DFT results

1. MgScB4 [Pmmm]: PBEsol longitudinal sound velocity vl (polycrystalline) 11.10 km/s, S-wave velocity of the polycrystalline material 7.164 km/s, θD from elastic constants 1100 K
2. TaTiMo2 [Fm-3m]: EAM (force field) longitudinal sound velocity vl (polycrystalline) 5.494 km/s, S-wave velocity of the polycrystalline material 2.856 km/s, θD from elastic constants 373.8 K
3. rock-salt RbCl [Fm-3m], at 0.5 GPa: PET-OMAD-S (machine-learned potential) longitudinal sound velocity vl (polycrystalline) 3.188 km/s, S-wave velocity of the polycrystalline material 1.714 km/s, θD from elastic constants 175.9 K [lab value: RbCl (NaCl structure, Fm-3m) at ambient pressure: Debye temperature = 161 K (298 K, from Debye-Waller factors, X-ray/neutron diffraction or Mossbauer); RbCl (rock salt, Fm-3m) at ambient pressure: longitudinal speed of sound = 3.068 km/s (300 K, Hill average of single-crystal elastic constants, resonance), transverse speed of sound = 1.658 km/s (298 K, Hill average of single-crystal elastic constants, ultrasonic pulse)]
4. rock-salt strontium monoxide: PBEsol longitudinal sound velocity vl (polycrystalline) 5.827 km/s, S-wave velocity of the polycrystalline material 3.415 km/s, θD from elastic constants 440.1 K [lab value: longitudinal speed of sound = 5.761 km/s (240 K, Hill average of single-crystal elastic constants), transverse speed of sound = 3.435 km/s (rock salt, single crystal, 298 K, Hill average from single-crystal constants, ultrasonic pulse), Debye temperature = 438.5 K (rock salt, 296 K, from elastic constants, Hill average of single-crystal elastic constants, ultrasonic pulse)]
5. LiAl [Fd-3m], on the lattice of LiZn: PET-OMAD-S (machine-learned potential) longitudinal sound velocity vl (polycrystalline) 8.146 km/s, S-wave velocity of the polycrystalline material 4.643 km/s, θD from elastic constants 639.4 K
6. A15 Ta3Au: PET-OMAD-S (machine-learned potential) longitudinal sound velocity vl (polycrystalline) 4.013 km/s, S-wave velocity of the polycrystalline material 1.958 km/s, θD from elastic constants 253.0 K
7. Ca3GeAs [Pm-3m]: PET-OMat-S (machine-learned potential) longitudinal sound velocity vl (polycrystalline) 4.722 km/s, S-wave velocity of the polycrystalline material 2.741 km/s, θD from elastic constants 281.2 K
8. Ga4Sb3P [P-43m]: PET-OMAD-S (machine-learned potential) longitudinal sound velocity vl (polycrystalline) 4.192 km/s, S-wave velocity of the polycrystalline material 2.364 km/s, θD from elastic constants 263.7 K